Simulation summary

[HSE06 on r²SCAN geometries] GaAlAs2 in the P-4m2 structure with 6.25% substitution of Ga by Si (6.8×10²⁰ cm⁻³), ordered alloy, periodic array of neutral dopants, at the undoped r2SCAN lattice, no spin-orbit coupling (remark: this method missed its lab check; the sampled k-points may miss some valleys): blue shift of the absorption edge of the undoped host at the same electron concentration in jellium = 0.335 eV, m*_opt (undoped host + jellium, same electron concentration) = 0.323 m0, unscreened Drude plasma energy with the dopants replaced by jellium at the same free-electron density = 1.71 eV
[HSE06 on r²SCAN geometries] CdTe (F-43m) with Na on 3.12% of the Cd sites (4.5×10²⁰ cm⁻³), periodic array of neutral dopants, at the undoped r2SCAN+rVV10 lattice, no spin-orbit coupling (remark: this method missed its lab check): optical band gap widening = 0.295 eV, hole optical mass = 0.621 m0, intraband plasma frequency = 1.00 eV
[r²SCAN] P-4m2 GaAlAs2 doped with 1.4×10²¹ cm⁻³ Be (12.5% of the Ga sites), ordered alloy, periodic array of neutral dopants, at the undoped r2SCAN lattice, no spin-orbit coupling (remark: the same calculation in HSE06 missed its lab check): optical band gap widening of the undoped host with the same number of holes in the rigid-band model = 0.392 eV, optical mass m_opt of the pristine host in the rigid-band approximation (RBA) at equivalent hole doping = 0.510 m0, unscreened plasma energy of the undoped host in the rigid-band approximation at the same hole concentration = 1.92 eV
[HSE06 on r²SCAN geometries] V-substituted ZnO (P63mc, Zn-site dopant fraction 2.78%, dopant concentration 1.2×10²¹ cm⁻³), periodic array of neutral dopants, at the undoped r2SCAN lattice, no spin-orbit coupling (remark: this method missed its lab check): band-filling shift of the absorption edge for as many electrons in the rigid bands of the dopant-free host = 1.320 eV, m*_opt (undoped host, rigid bands, same electron concentration) = 0.447 m0, unscreened plasmon energy of the undoped host at matched electron density in the rigid-band approximation (RBA) = 1.90 eV
[r²SCAN] Sb-doped InGaZnO4 (R3m, 4% of Zn sites, 4.9×10²⁰ cm⁻³), crystal with Ga and Zn in separate layers, periodic array of neutral dopants, at the undoped r2SCAN lattice, site symmetry m, no spin-orbit coupling (remark: the same calculation in HSE06 missed its lab check): band-filling shift of the absorption edge for as many electrons in the rigid bands of the dopant-free host = 0.794 eV, m*_opt (undoped host, rigid bands, same electron concentration) = 0.354 m0, unscreened plasmon energy of the undoped host at matched electron density in the rigid-band approximation (RBA) = 1.38 eV
[TASK on r²SCAN geometries] GaAs (space group F-43m) doped with Sn to 1.4×10²¹ cm⁻³ (6.25% substitution of As), periodic array of neutral dopants, at the undoped r2SCAN lattice, no spin-orbit coupling (remark: the same calculation in HSE06 missed its lab check): optical band gap widening of the undoped host with the same number of holes in the rigid-band model = 0.637 eV, optical mass m_opt of the pristine host in the rigid-band approximation (RBA) at equivalent hole doping = 0.425 m0, unscreened plasma energy of the undoped host in the rigid-band approximation at the same hole concentration = 2.11 eV
[r²SCAN] ZnSe (space group F-43m) doped with P to 1.4×10²¹ cm⁻³ (6.25% substitution of Se), periodic array of neutral dopants, at the undoped r2SCAN lattice, no spin-orbit coupling (remark: the same calculation in HSE06 missed its lab check): optical band gap widening of the undoped host with the same number of holes in the rigid-band model = 0.428 eV, optical mass m_opt of the pristine host in the rigid-band approximation (RBA) at equivalent hole doping = 0.717 m0, unscreened plasma energy of the undoped host in the rigid-band approximation at the same hole concentration = 1.63 eV
[LAK on r²SCAN geometries] P-substituted CdTe (F-43m, 3.12% P occupancy on the Te site, 4.5×10²⁰ cm⁻³), periodic array of neutral dopants, at the undoped r2SCAN+rVV10 lattice, no spin-orbit coupling (remark: the same calculation in HSE06 missed its lab check): optical band gap widening = 0.214 eV, hole optical mass = 0.635 m0, intraband plasma frequency = 0.990 eV
[TASK on r²SCAN geometries] Cl-substituted CdTe (F-43m, 3.12% Cl occupancy on the Te site, 4.5×10²⁰ cm⁻³), periodic array of neutral dopants, at the undoped r2SCAN+rVV10 lattice, no spin-orbit coupling (remark: the same calculation in HSE06 missed its lab check; the sampled k-points may miss some valleys): blue shift of the absorption edge of the undoped host at the same electron concentration in jellium = 0.965 eV, m*_opt (undoped host + jellium, same electron concentration) = 0.394 m0, unscreened Drude plasma energy with the dopants replaced by jellium at the same free-electron density = 1.26 eV
[TASK on r²SCAN geometries] La-doped InGaZnO4 (R3m, 6.25% of Zn sites, 7.7×10²⁰ cm⁻³), crystal with Ga and Zn in separate layers, periodic array of neutral dopants, at the undoped r2SCAN lattice, no spin-orbit coupling (remark: the same calculation in HSE06 missed its lab check): band-filling shift of the absorption edge for as many electrons in the rigid bands of the dopant-free host = 0.922 eV, m*_opt (undoped host, rigid bands, same electron concentration) = 0.402 m0, unscreened plasmon energy of the undoped host at matched electron density in the rigid-band approximation (RBA) = 1.62 eV
[HSE06 on r²SCAN geometries] cubic ZnS (F-43m) with I/(I+S) = 6.25% (1.6×10²¹ cm⁻³), periodic array of neutral dopants, at the undoped r2SCAN lattice, no spin-orbit coupling (remark: this method missed its lab check): band-filling shift of the absorption edge for as many electrons in the rigid bands of the dopant-free host = 1.367 eV, m*_opt (undoped host, rigid bands, same electron concentration) = 0.489 m0, unscreened plasmon energy of the undoped host at matched electron density in the rigid-band approximation (RBA) = 2.12 eV
[TASK on r²SCAN geometries] MgZnO2 (Pmc21) with Al on 12.5% of the Mg sites (2.6×10²¹ cm⁻³), ordered alloy, periodic array of neutral dopants, at the undoped r2SCAN lattice, no spin-orbit coupling (remark: the same calculation in HSE06 missed its lab check): band-filling shift of the absorption edge for as many electrons in the rigid bands of the dopant-free host = 1.508 eV, m*_opt (undoped host, rigid bands, same electron concentration) = 0.599 m0, unscreened plasmon energy of the undoped host at matched electron density in the rigid-band approximation (RBA) = 2.47 eV
[TASK on r²SCAN geometries] CdTe (F-43m) with N on 6.25% of the Te sites (9.0×10²⁰ cm⁻³), periodic array of neutral dopants, at the undoped r2SCAN+rVV10 lattice, no spin-orbit coupling (remark: the same calculation in HSE06 missed its lab check): optical band gap widening = -0.061 eV, hole optical mass = 0.706 m0, intraband plasma frequency = 1.33 eV